DFT results

At the r2SCAN+rVV10 level, LiSc3Te4 (I4/mmm) (remark: 97% if the elements aren't told apart) shows a percentage area of the main crystallographic form in the equilibrium habit of 63 %.
At the r2SCAN level, Zr2CdIn (Cmmm) (remark: 58% if the elements aren't told apart) shows a percentage area of the main crystallographic form in the equilibrium habit of 30.4 %.